First-principles data

PBEsol predicts that Sc$_2$YAlO$_6$ [P$\bar{6}$m2] (remark: doubtful) has a directionally averaged hole effective mass (harmonic mean) of 2.733 m_0.

LDA gives SnSb2O6 [R3] (+1% uniaxial strain along [11-20]) (remark: doubtful) a directionally averaged hole effective mass (harmonic mean) of 2.276 m_0.

PBEsol predicts that HfGe$_2$SiO$_8$ [Pmmm] has a directionally averaged hole effective mass (harmonic mean) of 1.758 m_0.

PBEsol gives GeTi$_2$O$_6$ [C222] (remark: doubtful) a directionally averaged hole effective mass (harmonic mean) of 2.250 m_0.

LDA gives magnesium hafnate (MgHfO$_3$) [Cm] (remark: doubtful) a directionally averaged hole effective mass (harmonic mean) of 1.293 m_0.

PBE predicts that Ba3ZrTi2O9 [Pmm2] (+1.12% shear strain between [100] and [010]) (remark: doubtful) has a directionally averaged hole effective mass (harmonic mean) of 1.373 m_0.

PBE+D3(BJ) predicts that W$_3$MoS$_4$Se$_4$ [Pm] (-1.5% uniaxial strain along [010]) has a directionally averaged hole effective mass (harmonic mean) of 0.818 m_0, a strain energy per atom of 2.962 meV per atom and a uniaxial stress (tension positive) of -3.357 GPa.

PBEsol gives thallium fluoride (TlF) [Pm$\bar{3}$m] a directionally averaged hole effective mass (harmonic mean) of 0.206 m_0.

r²SCAN gives BaCaHf$_2$O$_6$ [Pm] (on the lattice of BaCaTi2O6) a directionally averaged hole effective mass (harmonic mean) of 0.848 m_0.

PBEsol predicts that Cs$_3$Ca$_2$Cl$_7$ [I4/mmm] (on the lattice of Rb3Ca2Cl7) (remark: doubtful) has a directionally averaged hole effective mass (harmonic mean) of 2.155 m_0.

r²SCAN gives CaTiO$_2$S [P4/mmm] (remark: doubtful) a directionally averaged hole effective mass (harmonic mean) of 1.433 m_0.

PBE gives GaAlBN3 [P3m1] (at 4.5 GPa) a directionally averaged hole effective mass (harmonic mean) of 0.680 m_0.

PBEsol predicts that Ba$_2$HfPbO$_6$ [P4/mmm] (-1.2% uniaxial strain along [001]) (remark: doubtful) has a directionally averaged hole effective mass (harmonic mean) of 1.408 m_0.

r2SCAN+D4 predicts that InGa$_4$AlSb$_6$ [R3] (remark: doubtful: the gap is so narrow that the bands may be inverted) has a directionally averaged hole effective mass (harmonic mean) of 0.084 m_0.

mBJ predicts that Sr$_3$O$_2$Se [P$\bar{3}$m1] has a directionally averaged hole effective mass (harmonic mean) of 0.782 m_0.

PBE+D3(BJ) gives ordered InSe$_{0.75}$S$_{0.25}$ [P3m1] a directionally averaged hole effective mass (harmonic mean) of 0.136 m_0.

vdW-DF-cx predicts that Be$_3$CdS$_2$Te$_2$ [R3m] has a directionally averaged hole effective mass (harmonic mean) of 0.360 m_0.

revPBE+SOC gives ordered Ga$_{0.5}$Al$_{0.5}$As [P3m1] a directionally averaged hole effective mass (harmonic mean) of 0.172 m_0.

PBEsol gives KBiSn$_2$O$_6$ [Amm2] a directionally averaged hole effective mass (harmonic mean) of 1.545 m_0.

LDA gives AuLi$_7$O$_4$ [R$\bar{3}$m] a directionally averaged hole effective mass (harmonic mean) of 2.124 m_0.

PBE+D3(BJ) gives cinnabar (mercury sulfide) [P3$_2$21] (-2.25% biaxial strain in the (10-10) plane, other dimensions held) a directionally averaged hole effective mass (harmonic mean) of 0.905 m_0, a strain energy per atom of 5.433 meV per atom and an average in-plane stress (tensile positive) of -1.692 GPa.

PBEsol gives Hf$_2$TiSiO$_8$ [I$\bar{4}$m2] (+2.4% shear strain between [110] and [001]) a directionally averaged hole effective mass (harmonic mean) of 5.226 m_0, a strain energy per atom of 1.205 meV per atom and a shearing stress of 1.414 GPa.

PBE predicts that Sr$_2$ZrTiO$_6$ [P4/mmm] (remark: doubtful) has a directionally averaged hole effective mass (harmonic mean) of 1.308 m_0.

rVV10 predicts that boron nitride (BN) [Fmm2] (+1.2% uniaxial strain along [100]) has a directionally averaged hole effective mass (harmonic mean) of 0.946 m_0, a strain energy per atom of 3.183 meV per atom and a uniaxial stress (tension positive) of 9.566 GPa.

LDA predicts that cubic perovskite yttrium orthoaluminate has a directionally averaged hole effective mass (harmonic mean) of 0.718 m_0, a Hill shear modulus of 157.8 GPa, an E$_{Hill}$ of 385.8 GPa, an elastic stiffness constant C$_{11}$ of 435.9 GPa and an elastic stiffness constant C$_{12}$ of 129.0 GPa.

PBEsol gives ordered Hf$_{0.25}$Zr$_{0.75}$O$_2$ [P$\bar{4}$m2] (+1.8% shear strain between [110] and [001]) (remark: doubtful) a directionally averaged hole effective mass (harmonic mean) of 1.642 m_0.

PBEsol gives GaAlB$_2$N$_4$ [Cm] (-1.2% biaxial strain in the (001) plane) a directionally averaged hole effective mass (harmonic mean) of 0.700 m_0, a strain energy per atom of 4.142 meV per atom and an average in-plane stress (tensile positive) of -6.570 GPa.

PBE predicts that rhombohedral barium titanate (+2.4% biaxial strain in the (0001) plane) has a directionally averaged hole effective mass (harmonic mean) of 1.488 m_0, a strain energy per atom of 11.76 meV per atom and an average in-plane stress (tensile positive) of 5.847 GPa.

r2SCAN+D3(BJ) predicts that sulvanite-type Cu3TaSe4 [P-43m] (+0.8% uniaxial strain along [111]) has a directionally averaged hole effective mass (harmonic mean) of 0.626 m_0, a strain energy per atom of 0.244 meV per atom and a uniaxial stress (tension positive) of 0.442 GPa.

PBEsol gives BaGa$_2$As$_2$ [P2$_1$/c] (-1.5% biaxial strain in the (010) plane) a directionally averaged hole effective mass (harmonic mean) of 0.438 m_0, a strain energy per atom of 3.404 meV per atom and an average in-plane stress (tensile positive) of -1.446 GPa.

PBEsol gives ZrHfSiO$_6$ [P2] (+1.5% uniaxial strain along [010]) (remark: doubtful) a directionally averaged hole effective mass (harmonic mean) of 2.401 m_0.

PBEsol gives Ba$_2$ZrPbO$_6$ [P4/mmm] (-3% uniaxial strain along [001]) (remark: doubtful) a directionally averaged hole effective mass (harmonic mean) of 0.606 m_0.